Simulation summary

Calculations on Zr₄MgN₅ [I4/m, tetragonal] with r2SCAN, from the optical spectrum yield an intraband plasma frequency of 5.86 eV.